DFT results

We ran HSEsol on CSe2 (P4_2/mnm) (under 1 GPa pressure) (remark: doubtful: it includes the strain energy of another functional's geometry) and found that its H − H(R-3c) is 11.78 meV per atom.